Calculated properties

elementary step HCOOH* → HCOO* + H* on PF3-covered Mo(110) with 3.6 preadsorbed PF3 per nm², in-plane cell area 1.12 nm² | rev-vdW-DF2 (remark: this method missed its lab check on clean surfaces' barriers; any barrier to entering the layer is left out) | transition-state level on the energy profile, with the gas-phase reactant as zero -1.14 eV
the reaction CH3OH* → CH3O* + H* on Ru(10-15) precovered with 1.2 dmbd per nm², 1.69 nm² cell, dmbd: 2,3-dimethylbutadiene | rev-vdW-DF2 (remark: this method missed its lab check on clean surfaces' barriers; any barrier to entering the layer is left out) | transition-state level on the energy profile, with the gas-phase reactant as zero -0.53 eV
elementary step CH3CH2I* → CH3CHI* + H* on CH2CHCH2-covered Ir(111) with 2.9 preadsorbed CH2CHCH2 per nm², in-plane cell area 1.03 nm² | optB88-vdW//rev-vdW-DF2 (remark: the same calculation in rev-vdW-DF2 missed its lab check on clean surfaces' barriers; the layer rearranges into a higher form than its reference, and a lower one may exist; any barrier to entering the layer is left out) | transition-state level on the energy profile, with the gas-phase reactant as zero 0.31 eV